DFT results

[optB88-vdW] indium antimonide, (110) face, film thickness 9.2 Å: theoretical minimum direct energy gap = 0.773 eV [experiment: bulk InSb (zincblende, F-43m): band gap 0.17 eV (300 K)]